At the DFT-r2SCAN level, monoclinic NbNdO4 shows a hole polaron level depth (ε_pol − E_VBM) of 1.37 eV and a self-trapping energy of the hole polaron of 0.393 eV.